First-principles data

Crystal, Case, Method, Remark, Result
"Si0.5Ge0.5(100)-(2×1), with one H on each dimer atom, after replacing 6.5 H per nm² by I", "reaction H(surface) + 1/2 I2(g) → I(surface) + 1/2 H2(g), 1.23 nm² cell", HSE06//r2SCAN+rVV10, r2SCAN+rVV10 missed its lab check on metals; one random arrangement of the alloy, mean reaction energy (from zero up to this coverage) -0.64 eV
"S_Ta in TaSi2(10-12) (Si-terminated, site depth 3.3 Å)", structural relaxation displaces sulfur from the site, r2SCAN+rVV10 on rescaled rev-vdW-DF2 geometries, "the same calculation in rev-vdW-DF2 missed its lab check on pure metals; a host atom moved far off its site; metastable, as a structure with a displaced host atom lies lower", "substitution energy (S taken from gaseous H2S minus H2, Ta returned to solid Ta) 3.92 eV; segregation energy (from the like site 4.2 Å deep, negative if this site is favored) -0.51 eV"
"dehydrated a-SiO2 surface carrying free OH groups (1.4 per nm²) alongside strained, exposed Si atoms", "C atom (in C5H7O2; bonded to 3 H and C; C-C 1.48 Å) of reacted acetylacetone (enol) (split into C5H7O2 (on Si) and H (on O)), adsorption density 0.69 nm⁻²", PBEsol ΔSCF on r2SCAN+rVV10 geometries, "its lab check passed, but had no case like this; one small patch, and a learned potential made the glass; the surface is metastable, as it has a lower form; other products may be lower", "core-level C 1s binding energy (from the vacuum level of the adsorbate-free surface, calibrated to one measured line) 291.72 eV"
adsorbate-free Mo (110) facet, "O atom (in C5H13O2Si; bonded to C and Si, and to 2 Mo of the surface) of reacted Si(nPr)(OMe)3 (split into C5H13O2Si (on Mo) and CH3O (on Mo)), adsorption density 0.65 nm⁻²", r2SCAN ΔSCF on r2SCAN+rVV10 geometries, "its lab check passed, but had no case like this; other products may be lower", "core-level O 1s binding energy (from the Fermi level, calibrated to one measured line) 532.85 eV"